{"formula": "Sc6WN8", "sg": "Fm-3m", "case": "(100) slab", "xc": "LDA", "surface formation energy [J m⁻²]": 1.4}